Computed values

Task: estimate the RPBE//rev-vdW-DF2 result for the reaction N2H4* → NH2NH* + H* on Mo(111) (remark: not checked against measurements).
Answer: reaction energy at infinite separation of the adsorbed species -1.06 eV

Q: What does optB88-vdW//rev-vdW-DF2 give for the reaction cyclo[C(CH2CH2)CH(O)CHCHCHCH]* → cyclo[C(CHCH2)CH(O)CHCHCHCH]* + H* on Ru(10-15) (remark: not checked against measurements)?
A: The reaction energy at infinite separation of the adsorbed species is -0.57 eV.